When B substituting for Si at the coincidence interface of Pnma NiSi(010) with Ta-terminated WC-type TaN(0001) (one solute atom per 1.42 nm², matched at 5:19 surface cells, rotated by 7.4°, TaN strained by 3.5% and -3%) is calculated with RPBE (remark: the same calculation in r2SCAN missed its lab check; an idealized interface, with no sites tried inside the TaN; the conductor would break within itself first), the Rice-Wang change in the work of separation per solute atom (negative if embrittling) (solute on the NiSi fracture surface) is 0.01 eV.
We ran B3LYP-D4/C-PCM on the first transition state in the aqueous cleavage of the Si-N bond of Si(CH3)(OH)2-NHSiH3 (a cluster model of SiCN) by H3PO4 with H3O⁺ (3 further explicit waters, etchant at 1 mol/L, its parts already together, associative path; at this point: Si-O forms) and found that its Si-N distance (bond to the leaving group) is 1.882 Å, its magnitude of the imaginary frequency is 74 cm-1, its Si-O distance (forming bond) is 2.513 Å and its angle between the forming bond and the bond to the leaving group is 170 degrees.
When the Ti(CH3)Cl3·(CH3)3CNH2 adduct preceding gas-phase protolysis to Ti((CH3)3CNH)(CH3)Cl2 and HCl (2S+1 = 1) is calculated with PBE0-D3(BJ)//ωB97X-D3(BJ) (remark: not checked against measurements), the enthalpy at 298 K relative to the separated reactants is -69.2 kJ/mol.
We ran PBE0-D3(BJ) on r2SCAN+rVV10 geometries on the reaction Al-O + NH3 → Al-NH2 + H-O of one molecule with one Al-O bond in Al2SiO5 in the amorphous state (for one 1.8 Å Al–O linkage taken as typical, its attacked Al having 4 bonds to O and its outgoing O having 1 to Si and 2 to Al, at 92° and 138° to the linkage) (remark: the same calculation in r2SCAN+rVV10 missed its lab check on reaction energies; a learned potential made the glass; other bonds change too; the search is unsure in glasses with a metal) and found that its reaction energy (from the free gas and the empty glass, negative if favourable) is 1.46 eV.
When a Co-on-In substitution in GaInZnO4 (R3m, #160) (ordered approximant, q = +1 defect with 1 unpaired e⁻, 1E20 defects/cc, free-carrier scattering not included) is calculated with PBEsol (partly with r2SCAN force constants) + T-matrix and Boltzmann transport (remark: the same calculation in r2SCAN missed its lab check on dopants that give free carriers; leaves out scattering by the defect's spin or reorientation; the change in the bonds probably reaches beyond the atoms calculated; the real, disordered material conducts heat much less well; sensitive to a small gap between the defect's levels), the mean phonon-defect scattering rate from the mass change alone (0.5 THz) is 0.0041 ns⁻¹, the mean phonon-defect scattering rate from the mass change alone (1 THz) is 0.063 ns⁻¹, the mean phonon-defect scattering rate from the mass change alone (1.5 THz) is 0.32 ns⁻¹, the mean phonon-defect scattering rate from the mass change alone (2 THz) is 0.75 ns⁻¹, the mean phonon-defect scattering rate from the mass change alone (3 THz) is 11 ns⁻¹ and the mean phonon-defect scattering rate from the mass change alone (4 THz) is 16 ns⁻¹.
When Fe on Ga's site next to S on N's site in wurtzite GaN (P63mc) (charge +1, spin 5/2, about C3v symmetry, nucleus: Ga with 4 N at 1.93 to 1.96 Å, 2.92 Å from the atom with the most spin, mean of 3 alike) is calculated with r2SCAN on HSE06 geometries (remark: the isotropic part lacks core polarization; in a test radical the isotropic part was over 25% off the all-electron value), the isotropic ⁶⁹Ga hyperfine coupling a is 6.42 MHz and the axial ⁶⁹Ga hyperfine coupling b (A∥ = a + 2b) is 1.14 MHz.
We ran DFT-r2SCAN on Mo substituting for Al at the Σ11 (113)[1-10] symmetric tilt grain boundary in L12 Al3Sc (substituting for Al 3.8 Å from the boundary plane, one solute atom per 1.11 nm²) (remark: not checked against measurements) and found that its segregation energy from a substitutional site in bulk Al3Sc (negative if bound) is 0.05 eV.
When gaseous V(NHMe)4 (name: tetrakis(methylamido)vanadium) is calculated with ωB97M-V//ωB97X-D3(BJ), the change in the cation's energy on relaxing from the neutral's geometry is -0.80 eV.
We ran DFT-r2SCAN on the complex formed by a Ba-on-Hf substitution and a Si-on-Hf substitution in monoclinic HfO2 (charge state -2) (remark: such values missed their lab check) and found that its initial-state O 1s binding-energy shift from the perfect crystal (one atom 4.5 Å from the defect's centre) is -0.84 eV.
We ran DFT-HSE06 on Zr on Al's site next to interstitial H in alpha-Al2O3 (R-3c) (charge +1, spin 1/2, about C1 symmetry, nucleus: O with 4 Al at 1.88 to 1.99 Å and 1 H at 2.15 Å, 2.15 Å from the atom with the most spin) (remark: this charge is never the stable one) and found that its principal ¹⁷O hyperfine value (smallest in size) is -10.9 MHz, its principal ¹⁷O hyperfine value (middle in size) is -11.0 MHz, its principal ¹⁷O hyperfine value (largest in size) is -28.7 MHz and its core-polarization part of the isotropic ¹⁷O hyperfine coupling is 4.37 MHz.
When HfCp2NCl adsorbed on Hf/N-terminated HfN(100) is calculated with optB88-vdW//rev-vdW-DF2 (remark: the same calculation in rev-vdW-DF2 missed its lab check), the formation energy (against Hf(s), CH4(g), HCl(g), NH3(g) and H2(g)) is 5.24 eV.
We ran r2SCAN + transition-state theory on a-Ga2O3:H_i (mean over samples) (remark: a learned potential made the glass; the activation energy is too high, to judge by measurements) and found that its log10 of the defect's diffusivity in cm²/s (at 100 °C, Fermi level at the conduction band minimum, with trapping at charge -1) is -17.8, its log10 of the defect's diffusivity in cm²/s (at 200 °C, Fermi level at the conduction band minimum, with trapping at charge -1) is -14.4, its log10 of the defect's diffusivity in cm²/s (at 300 °C, Fermi level at the conduction band minimum, with trapping at charge -1) is -12.2 and its log10 of the defect's diffusivity in cm²/s (at 400 °C, Fermi level at the conduction band minimum, with trapping at charge -1) is -10.6.
When the Mg_Ni substitutional defect at the (011) twin boundary in MnP-type NiSi (solute coverage of one atom per 0.66 nm²) is calculated with RPBE (remark: not checked against measurements), the Rice-Wang change in the work of separation per solute atom (negative if embrittling) (solute left where the cleavage finds it) is -1.12 eV.
When a Bi-on-Sr substitution in cubic perovskite TiSrO3 is calculated with DFT-r2SCAN, the distance from the Bi atom to its nearest neighbour, O (charge +1) is 2.25 Å and the displacement of the Bi atom from the lattice site (charge +1) is 0.39 Å.
We ran optB88-vdW//rev-vdW-DF2 on HCOOH adsorbed on Mo(321) precovered with 2.4 (Cp) per nm² (1.67 nm² cell) (remark: the same calculation in rev-vdW-DF2 missed its lab check on clean surfaces; the layer has a lower arrangement that the search missed) and found that its adsorption energy (negative if bound) is -1.73 eV.
We ran HSE06+D3(BJ)//r2SCAN+rVV10 on a 6-atom Fe nanocluster on β-Si3N4(10-10) whose surface holds 4.5 NH2 and 4.5 NH per nm² (best structure from the search, no reaction with the substrate) (remark: the same calculation in r2SCAN+rVV10 missed its lab check; may include a change of the surface itself; rests on an intact structure that is metastable against reacting with the surface; the program warned about an electronic state) and found that its binding energy per atom against isolated adatoms (positive if bound) is 1.08 eV.
We ran r2SCAN+rVV10 on S-covered Ag(111) at a coverage of 6.9 S atoms/nm², starting from the clean surface (0.86 nm^2 surface supercell) (remark: a rebuilt layer, which a real surface needn't reach; from a provisional projection) and found that its mean ICOHP of the intact back bonds to Ag before the modification (surface Ag bonded to 1 S of the added atoms) is -0.60 eV and its mean ICOHP of the intact back bonds to Ag after the modification (surface Ag bonded to 1 S of the added atoms) is -0.57 eV.
When interstitial O near the SiO2/Si0.75Ge0.25(110) interface, with the Si0.75Ge0.25 strained to Si (Si0.75Ge0.25, 1.8 Å from interface 1, bonding to Si: 2 at charge 0, 2 at charge -2) is calculated with DFT-HSE06 (remark: one site in one model; one charge is only metastable; this method missed its lab check; includes rebonding), the vertical level above valence band of Si0.75Ge0.25 (charge -1 to 0) is 0.42 eV, the relaxation energy after the vertical transition (charge -1 to 0) is 2.12 eV and the mass-weighted displacement ΔQ between the charge states (0/-1) is 10.6 amu^½ Å.
We ran DFT-r2SCAN on the complex formed by a C-on-Si substitution and a Cu interstitial defect in α-quartz SiO2 (P3221, #154) (charge 0, C1 symmetry, local vibrational mode: the 2nd highest of 3, mainly a stretch of O-C) (remark: its lab check passed, but had no case like this) and found that its harmonic wavenumber is 1403 cm-1, its harmonic wavenumber (¹³C in place of ¹²C at the defect's C) is 1377 cm-1 and its harmonic wavenumber (¹⁸O in place of ¹⁶O at an O 1.29 Å from the defect's C) is 1370 cm-1.
We ran RPBE on the O_N substitutional defect at the (10-12) twin boundary in WC-type TaN (solute coverage of one atom per 0.69 nm²) (remark: not checked against measurements) and found that its segregation energy from a substitutional site in bulk TaN (negative if bound) (most stable site) is -1.20 eV.
When Au on Si's site next to Ga on Si's site in diamond cubic Si (Fd-3m) (net spin 1 μB at charge +1 and 2 μB at charge 0) is calculated with DFT-HSE06 (remark: the spin is unsure; such energies were too low in their lab check), the vertical emission energy if radiative (electron capture at charge +1) is 0.86 eV, the vertical photoionization energy (electron release from charge 0) is 1.02 eV, the vertical emission energy if radiative (hole capture at charge 0) is 0.12 eV and the vertical photoionization energy (hole release from charge +1) is 0.28 eV.
When the reaction Al* + TMEDA(g) → Al(TMEDA)* (TMEDA = tetramethylethylenediamine) at a top Al atom (originally bonded to 5 F) on (11-20) facet of α-AlF3 (1.39 nm^2 surface supercell) is calculated with RPBE//r2SCAN+rVV10 (remark: not checked against measurements), the reaction energy of the ligand's uptake is -0.84 eV.
When the aqueous conversion of [Sc(C2H4NO2)(OH)(H2O)4]⁺ (pentagonal bipyramidal, singlet, ligand bound by 1 amine N and 1 carboxyl O) to [Sc(C2H4NO2)(OH)(H2O)3]⁺ (octahedral, singlet, ligand bound by 1 amine N and 1 carboxyl O) (balanced by liquid water; ligand, in any protonation state: glycinate) is calculated with ωB97M-V/SMD//B3LYP-D4 with 12 explicit outer waters and a learned potential's vibrations (remark: not checked against measurements; unsure by about 10 kJ/mol), the standard Gibbs energy change at 25 °C is 1.0 kJ/mol.
When the gas-phase reaction CoF2 + SiH4 → CoHF + SiH3F is calculated with transition-state theory on CCSD(T)//PBE0-D3(BJ) (remark: not checked against measurements; the program warned about an electronic state; oxidative addition wasn't searched), the log10 of the rate per molecule in s⁻¹ under 100 Pa of the co-reactant (200 °C) is 2.1, the log10 of the rate per molecule in s⁻¹ under 100 Pa of the co-reactant (300 °C) is 2.4 and the log10 of the rate per molecule in s⁻¹ under 100 Pa of the co-reactant (400 °C) is 2.7.
We ran DFT-r2SCAN on Ti at the [1-10]-tilt Σ11 (332) symmetric grain boundary in fcc Cu (solute coverage of 0.83 nm⁻²) (remark: this method missed its lab check) and found that its segregation energy from its most stable site in bulk Cu (negative if bound) (most stable site) is -0.31 eV.
We ran harmonic transition-state theory on rev-vdW-DF2 on the reaction Rh(acac)(cod)* → Rh(acac)* + cod* on Rh(211) precovered with 7.9 O per nm² (1.78 nm² cell, acac: acetylacetonate, cod: 1,5-cyclooctadiene) (remark: this method missed its lab check on clean surfaces' barriers; the surface itself rearranges; DFT didn't follow the whole path; may be too fast, as any rise to the separated fragments isn't counted) and found that its log10 of the forward rate constant in s⁻¹ (200 °C) is -0.3, its log10 of the forward rate constant in s⁻¹ (300 °C) is 2.2 and its log10 of the forward rate constant in s⁻¹ (400 °C) is 4.0.
When a C-on-Mg substitution in rutile MgF2 (P42/mnm, #136) is calculated with DFT-HSE06, the highest stable charge is 2 e and the lowest stable charge is -2 e.
We ran LAK on r2SCAN geometries on an O atom (bonded to 2 In and 1 Ga; to 3 In and 1 Ga without the defect; 2.64 Å from the defect) at an O vacancy (charge 0; the missing O was bonded to 3 In and 1 Ga; nearest metals In at 1.7 Å, In at 2.3 Å, Ga at 2.5 Å, Ga at 2.8 Å and In at 2.8 Å) in non-crystalline In–Ga–Zn oxide with [In]:[Ga]:[Zn] = 2:3:1 (remark: such values missed their lab check; a learned potential made the glass) and found that its quadrupole coupling C_Q of ¹⁷O is 3.80 MHz.
We ran PBEsol on r2SCAN+rVV10 geometries on a free-standing (101) slab of tetragonal (P42/nmc) HfO2 with 6 cation layers (indexed on a 3.6 × 3.6 × 5.2 Å cell, with 2 H2O taken up on each face, doped with 1 Si for Hf per 45 Å² cell, dopants in the middle layers) (remark: not checked against measurements; sensitive to the arrangement of H; its sign can depend on which middle layer the dopants took) and found that its change on doping in the vacuum-level step (face with the higher vacuum level before doping minus face with the lower vacuum level before doping) is -0.15 eV.
We ran LDA on r2SCAN+rVV10 geometries on a wurtzite-phase AlN (0001) layer between two grounded Ru (0001) contacts (8 cation planes thick, hcp Ru strained to fit the film, abrupt single-domain model, with 1/3 H added for each outermost cation at its top interface) (remark: not checked against measurements) and found that its energy difference between the polarities (polarized up minus down) is -0.40 J/m².
When the aqueous cleavage of the Si-Cl bond of Si(SiH3)3-Cl (a cluster model of silicon after a halogen's etch) by F⁻ (2 further explicit waters, etchant at 1 mol/L, associative path) is calculated with ωB97M-V/SMD//B3LYP-D4 (remark: this method missed its lab check; no saddle was found, so a constrained structure stands in for it), the Gibbs energy of the second transition state relative to the separated reactants (Si-Cl breaks, 25 °C) is -39.5 kJ/mol.
When an intermediate in the gas-phase ligand metathesis NbHCl4 + BH3 → NbH2Cl3 + BH2Cl (on the singlet surface, new bonds made with the old ones still present) is calculated with ωB97X-D3(BJ), the entropy at 298 K and 1 bar relative to the separated reactants is -154.3 J/(mol K), the Nb-B distance (additional bond between the two reactants) is 2.33 Å, the Nb-B Mayer bond order (additional bond between the two reactants) is 0.41, the Nb-H distance (additional bond between the two reactants) is 2.14 Å, the Nb-H Mayer bond order (additional bond between the two reactants) is 0.21 and the total Hirshfeld charge on the first reactant's atoms is 0.12 e.